Simulation summary

the aqueous reaction HF + GeF(SiH3)3 → GeF2(SiH3)2 + SiH4, undissociated molecules at 1 mol/L in pure water, no explicit solvent by DLPNO-CCSD(T)/CBS//B3LYP-D4 plus ωB97M-V/SMD solvation (remark: checked against only a few measurements; the continuum hydrates HF too weakly) -> G(products) − G(reactants) at 25 °C -42.5 kJ mol⁻¹
aqueous reaction SiF3(OSiF3) + H2O → SiF3(OH) + SiF3(OH), undissociated molecules at 1 mol/L in pure water, no explicit solvent by ωB97M-V/SMD//B3LYP-D4 (remark: checked against only a few measurements) -> G(products) − G(reactants) at 25 °C -15.2 kJ mol⁻¹, electronic energy change of the reaction 2.0 kJ mol⁻¹
the aqueous reaction H2O + Si(GeH3)3(SiH2OH) → SiH2(OH)2 + SiH(GeH3)3, undissociated molecules at 1 mol/L in pure water, no explicit solvent by ωB97M-V/SMD//B3LYP-D4 (remark: checked against only a few measurements) -> G(products) − G(reactants) at 25 °C -103.3 kJ mol⁻¹, electronic energy change of the reaction -84.7 kJ mol⁻¹
HCl + Te(GeH$_{3}$)(GeH$_{2}$OH) reaction yielding TeH(GeH$_{3}$) + GeH$_{2}$Cl(OH) in water, undissociated molecules at 1 mol/L in pure water, no explicit solvent by LC-ωPBE-D3(BJ)/SMD//B3LYP-D4 (remark: checked against only a few measurements) -> G(products) − G(reactants) at 25 °C -18.5 kJ mol⁻¹